compound	symmetry	method	remark	enthalpy of mixing ΔH_mix from the F-43m end members LiNbRhIn and NaNbRhIn [meV/atom]
NaLi2Nb3Rh3In3	#44	TM	doubtful: it includes the strain energy of another functional's geometry	5.809